- BCl3 on (2×1) Si0.5Ge0.5(100) with the dimer dangling bonds saturated by hydrogen, one H per dimer atom, intact molecule, surface coverage 0.82 nm^-2: r2SCAN+rVV10 (remark: not checked against measurements; one random arrangement of the alloy) ΔE_ads (negative means binding) -0.29 eV
- surface reaction CH4_ads → CH3_ads + H_ads on single-crystal Cu(111): rev-vdW-DF2 (remark: not checked against measurements) reaction energy with each species adsorbed separately 0.74 eV
- gaseous TaHF4, name: tetrafluorohydridotantalum: binary-encounter-Bethe (BEB) theory on Hartree-Fock orbitals with an ωB97M-V threshold (remark: not checked against measurements; Hartree-Fock's electronic state may differ from DFT's) peak total electron-impact ionisation cross-section 7.31 Å², peak position of the electron-impact ionization cross section 118 eV
- a-InGaZnO4 at a low density of 4.75 g/cm³, Ga atom (neighbours O at 1.82, 1.83 and 1.90 Å; nearest metal In at 2.99 Å; 1.85 Å from the defect) at an O vacancy (charge +1; the missing O was bonded to 1 In and 1 Ga; nearest metals Ga at 1.9 Å, In at 1.9 Å, In at 3.2 Å, Zn at 3.5 Å and Zn at 3.9 Å): r2SCAN (remark: a learned potential made the glass; this form is never the stable one in HSE06) s contribution to the local spin moment in the PAW sphere 0.053 electrons, p component of the local spin magnetization in the PAW sphere 0.079 electrons, spin-up minus spin-down d occupation in the atom's PAW sphere 0.007 electrons
- gas-phase reaction Cu(hfac)2(C2H4) → Cu(hfac)2 + C2H4, hfac: hexafluoroacetylacetonato: ωB97M(2)//PBE0-D3(BJ) (remark: this method missed its lab check; a ligand is only loosely held) reaction enthalpy for bond cleavage at 298 K 26.7 kJ mol⁻¹
- reaction Al(N(CH3)2)2(CH3)* → Al(N(CH3)2)(CH3)* + N(CH3)2* on Al-terminated Al3Ta(110): RPBE//rev-vdW-DF2 energy barrier for the surface reaction from the adsorbed initial state 0.87 eV, energy of the activated complex relative to the reactant in the gas phase -0.46 eV
- gas-phase reaction ZrI4 → ZrI3 + I: rev-vdW-DF2//PBE0-D3(BJ) (remark: not checked against measurements) ΔH_298K of reaction 338.4 kJ mol⁻¹
- Al0.75Sc0.25N with 8.33% cation-site Lu doping in the layered-hexagonal (h-BN-type) phase, layers held planar, fully relaxed Al32Sc12Lu4N48 supercell, one special quasi-random structure: HSE06 on r2SCAN+rVV10 geometries (remark: not checked against measurements) E − E_wz 107.9 meV per formula unit
- Si(110) surface with each topmost Si atom capped by one hydrogen atom, reaction AsH3 → AsH2* + H* (opening one of the surface's Si-Si bonds), in-plane cell area 1.25 nm², pressure of the gas 10 Pa: transition-state theory on optB88-vdW//r2SCAN+rVV10 (remark: r2SCAN+rVV10 missed its lab check on sticking probabilities; with estimated vibrations) log10 of the first-order rate constant for reaction of the adsorbed species, in s⁻¹, at 250 °C -9.0
- breaking of the Si–H bond in SiHF2-H by aqueous HF2⁻, 3 additional explicit H₂O, etchant at 1 mol L⁻¹, associative reaction path: LC-ωPBE-D3(BJ)/SMD//B3LYP-D4 (remark: this method missed its lab check) ΔG of the reactant complex vs. separated reactants (25 °C) 31.3 kJ mol⁻¹, relative Gibbs energy of intermediate 1 (adduct, 25 °C, separated reactants = 0) -4.0 kJ mol⁻¹, Gibbs free energy of the second intermediate (adduct) relative to the separated reactants at 25 °C 27.0 kJ mol⁻¹, Gibbs energy of the third transition state relative to the separated reactants (Si-H breaks and H transfer, 25 °C) 38.5 kJ/mol, Gibbs energy ΔG of the post-reactive complex relative to the reactants at infinite separation (25 °C) -109.2 kJ mol⁻¹
- gas-phase dissociative electron attachment e⁻ + SbCl2(OMe) → SbCl(OMe)⁻ + Cl: r2SCAN-D4//ωB97X-D3(BJ) (remark: not checked against measurements) minimum energy thermochemically required for the reaction at 0 K 2.17 eV
- AlCl2I(a) → AlCl2(a) + I(a) on the Al-terminated (001) face of θ-CuAl2: harmonic transition-state theory on rev-vdW-DF2 (remark: this method missed its lab check on barriers) log10 k_f(200 °C) in s⁻¹ 9.5, log10 k_f(300 °C) in s⁻¹ 10.1, log10 k_f(400 °C) in s⁻¹ 10.4, log10(k_rev/s⁻¹) at 300 °C, per site at unit coverages 10.2, reactive sticking coefficient at 300 °C (log10) 0.0
- ZnO (P63mc) with Lu on 2.78% of the Zn sites (1.2×10²¹ cm⁻³), periodic array of neutral dopants, at the undoped r2SCAN lattice, no spin-orbit coupling: LAK on r2SCAN geometries (remark: not checked against measurements) shift of the valence band maximum on doping, referenced to the host atomic cores -0.023 eV, spectral weight P_Km(k) of the valence band edge state 90 %, lutetium character of the valence band edge 0.1 %, doping-induced conduction band edge shift (aligned at the host cores) 0.007 eV, Bloch spectral weight of the CB edge 99 %, CBM weight on Lu 2.0 %
- tantalum(III) nitride in P-6m2, #187: PBEsol on rescaled r2SCAN geometries (remark: not checked against measurements) bulk ballistic conductance per unit area along [10-10] at 300 K 0.0464 ×10¹⁵ S/m²
- the aqueous cleavage of the Si-Br bond of SiH3-Br by acid hydrolysis with H3O⁺, 3 further explicit waters, etchant at 1 mol/L, associative path: r2SCAN-D4/SMD//B3LYP-D4 (remark: this method missed its lab check; no saddle was found, so a constrained structure stands in for it; probably too high, as the hydronium must stay beside the bond) G_rel of the 1st TS (forming Si–O bond, 25 °C, zero at separated reactants) 54.3 kJ mol⁻¹
- rutile TiO2 with 1 Mg_Ti and 1 V_O per 12-f.u. cell, lowest-energy config. found, stress = 0, SG Pm, ideal rutile axes a ≤ b: LDA (remark: not checked against measurements; the cell is polar, so this may be a frozen ferroelectric's response; undoped rutile TiO2 comes out much too soft; includes local shifts around the defects) ionic polarization P_ion (nominal charges) 11.8 μC/cm2
- gaseous MoCl4(PMe3)⁻, quartet, anion of: tetrachloro(trimethylphosphine)molybdenum: B2GP-PLYP-D3(BJ)//ωB97X-D3(BJ) (remark: the doublet is spin-contaminated, so the true gap may differ much) change in electronic energy from quartet to doublet 0.54 eV
- ordered Hf0.5Zr0.5O2 in Pc, #7, point defect N_O, polar orthorhombic phase, Hf and Zr in alternate (001) planes, charge +2, spin 1/2, on the O site with 2 Hf and 1 Zr at a mean 2.11 Å, about C1 symmetry, nucleus: Zr with 7 O at 2.02 to 2.45 Å, 3.25 Å from the atom with the most spin: r2SCAN on HSE06 geometries (remark: the isotropic part lacks core polarization; in a test radical the isotropic part was over 25% off the all-electron value) ⁹¹Zr anisotropic hyperfine coupling constant b (A∥ = a + 2b) -2.29 MHz
- reaction Si2H6* → 2 SiH3* on Si-terminated CoSi2(111) precovered with 3.6 CO per nm², surface cell area 1.12 nm²: harmonic transition-state theory on rev-vdW-DF2 (remark: this method missed its lab check on clean surfaces' barriers) log10 k_f(200 °C) in s⁻¹ -1.0, log10 k_f(300 °C) in s⁻¹ 1.2, log10 k_f(400 °C) in s⁻¹ 2.7, log10(k_rev/s⁻¹) at 300 °C, per site at unit coverages -4.9, log10 of the probability of reaction per impinging gas molecule at 300 °C, provided the layer does not block it -10.9
- electron attachment to an isolated TeO(OH)2 molecule with dissociation into neutral TeO(OH) and the OH⁻ anion: ωB97M-V//ωB97X-D3(BJ) (remark: not checked against measurements) minimum energy thermochemically required for the reaction at 0 K 1.45 eV
- Gd–Ti co-doped polar o-phase ZrO2 (Pca2_1) with Gd on 6.25% and Ti on 3.12% of cation sites, compensated by vacancies on 1.56% of O sites, zero stress, single Zr29Gd2TiO63 SQS, single domain, axis 1 ∥ long axis, axis 3 ∥ P (fluorite reference): r2SCAN+rVV10 clamped-ion contribution to the piezoelectric constant e33 0.60 C m⁻², e33^int -2.05 C m⁻², clamped-ion C33 419 GPa
- AlCl + Br⁺ + 2e⁻ channel in the electron ionization of gas-phase AlClBr: CCSD(T)//ωB97X-D3(BJ) (remark: not checked against measurements) minimum energy thermochemically required for the reaction at 0 K 13.94 eV
- polar orthorhombic zirconium(IV) oxide, point defect Sn_Zr: HSE06 (remark: this charge state isn't settled) minimum Sn–O interatomic distance in charge state +2 1.97 Å, distance of the Sn atom from the lattice site, charge +2 0.33 Å, minimum Sn–O interatomic distance in charge state 0 2.02 Å, distance of the Sn atom from the lattice site, charge 0 0.08 Å, minimum Sn–O interatomic distance in charge state -2 2.19 Å, distance of the Sn atom from the lattice site, charge -2 0.15 Å
- CH3CH(CH3)NCH(O)CHNCH(CH3)CH3 on the (111) surface of nickel: r2SCAN+rVV10//rev-vdW-DF2 (remark: the same calculation in rev-vdW-DF2 missed its lab check) ΔE_f [CH4(g)/NH3(g)/H2O(g)/H2(g) reference] 7.05 eV
- amorphous Ga2O3, Ga atom (bonded to 5 O at 1.83 to 2.19 Å), defect-free, quenched sample 3: LAK on r2SCAN geometries (remark: such values missed their lab check; a learned potential made the glass) C_Q(⁷¹Ga) 17.6 MHz
- interstitial H in amorphous In-Ga-Zn oxide (In:Ga:Zn = 5:1:3): HSE06 (remark: a learned potential made the glass; not checked against measurements; leaves out levels buried in the valence band; some of its traps are shallow in r2SCAN, and may ionise in a larger cell) standard deviation over sites of the filled Kohn-Sham defect level (charge -1, as a hydroxyl beside two trapped electrons) 0.34 eV
- gas-phase insertion MoH2Cp2 + SiF2 → MoH(SiHF2)Cp2: PBE0-D3(BJ)//ωB97X-D3(BJ) (remark: the same calculation in ωB97M-V missed its lab check on transition metals' reaction enthalpies) 298 K reaction enthalpy -209.7 kJ mol⁻¹
- amorphous In-Ga oxide (In:Ga = 3:1), O vacancy (charge +1; the missing O was bonded to 4 In; nearest metals In at 2.2 Å, In at 2.3 Å, In at 2.3 Å, In at 2.4 Å and In at 3.6 Å): HSE06 (remark: not checked against measurements; a learned potential made the glass; it may ionize in a larger cell) energy relative to the average of the two neighboring charge states (positive if this form is never stable) 0.45 eV
- ZrFCl2 + Cl⁺ + 2e⁻ channel in the electron ionization of gas-phase ZrFCl3: B2GP-PLYP-D3(BJ)//ωB97X-D3(BJ) (remark: not checked against measurements) minimum energy thermochemically required for the reaction at 0 K 17.86 eV
- second TS of hydrolytic Si–Ge bond scission by H2O in aqueous SiHF2-GeH3 (a molecular model of SiGe), 3 further explicit waters, in pure water, associative path; at this point: Si-Ge breaks and 2 H transfers: B3LYP-D4/C-PCM Si–Ge(leaving group) distance 3.285 Å, magnitude of the imaginary frequency ν‡ 91 cm^-1
- restructured a-SiO2 with F after adsorption of 2.8 HF molecules per nm², removal of one surface atom as SiF4(g), 1.45 nm² surface cell: rev-vdW-DF2//r2SCAN+rVV10 (remark: not checked against measurements; a rebuilt layer, which a real surface needn't reach; an upper bound; one patch of a glass that a learned potential made) ΔE_removal at the most favorable site found, with any ligands drawn from the surface 1.42 eV
- tetragonal P42/nmc phase of ZrO2 with Y (6.25% of cation sites) and Sc (6.25% of cation sites), charge-balanced by vacancies on 3.12% of the O sublattice, fully relaxed Zr28Y2Sc2O62 supercell, one special quasi-random structure: r2SCAN (remark: not checked against measurements) computed band-gap energy (counting any defect levels) 4.44 eV